First-principles data

| crystal | symmetry | theory | ΔEf [eV atom⁻¹] |
|---|---|---|---|
| BaOSZn | Cmcm | revPBE+D3 | -1.84 |